First-principles data

According to r2SCAN+rVV10, Cu3Au-type ZrIr$_{3}$ has a density of 18.09 g/cm³, a ΔE vs. competing phases of -131 meV atom⁻¹, a cohesive energy of 7.99 eV per atom and a total density of states (TDOS) at E$_{F}$ of 0.623 per eV per atom.

According to r2SCAN+rVV10, Tl$_{2}$MgS$_{4}$ (Fd-3m) has a formation energy from the elements of -0.56 eV per atom.

According to r²SCAN, ZnBe$_{7}$O$_{8}$ (Cmc2$_{1}$) has a cell volume per atom of 7.4 Å³/atom.

At the r2SCAN+U level, Mg$_{2}$Ni$_{3}$O$_{8}$ (C2/m) shows a G-modulus of 63 GPa and a modulus of elasticity in tension of 168 GPa.